Task: estimate the r2SCAN+rVV10 result for Fr6IBr5 [C2/m].
Answer: closest Fr–Br contact distance 3.62 angstrom and closest Fr–I contact distance 3.83 angstrom

Q: What does r2SCAN+rVV10 give for C7H7IO [Pca21]?
A: The electric field gradient (EFG) V_zz at oxygen nuclei is 17.2 ×10²¹ V/m², the EFG asymmetry parameter η at the O site is 0.73, the size of the O NMR quadrupolar coupling C_Q is 10.6 MHz, the frequency of the uppermost O NQR line is 2.94 MHz, the electric field gradient (EFG) V_zz at iodine nuclei is 109 ×10²¹ V/m² and the EFG asymmetry parameter η at the I site is 0.06.

Q: What does r2SCAN+U give for Ni3V(PO4)4 [Pm, monoclinic]?
A: The mean Bader atomic volume of nickel is 8.7 Å^3, the mean Bader atomic volume of vanadium is 6.6 Å^3, the mean Bader atomic volume of phosphorus is 2.8 Å^3 and the mean Bader atomic volume of oxygen is 13.7 Å^3.

Task: estimate the r2SCAN+rVV10 result for copper dithiocyanate [P-1, triclinic].
Answer: shear modulus 11.3 GPa, modulus of elasticity 29.2 GPa, Poisson ratio (ν) 0.29, ρ 2.55 g/cc, hydrostatic bulk modulus 16.4 GPa and A_U 6.5
In experiments on it, the density is 2.356 g/cm³.